a-SiO2/a-InGaZnO4 stack (model 2), In atom (bonded to 5 O at 2.08 to 2.33 Å; 3.6 Å into the amorphous InGaZnO4 from the interface) in a stack / DFT-HSE06 (remark: one small model of the interface) / indium partial atomic charge (IAO scheme, ground state) 1.21 e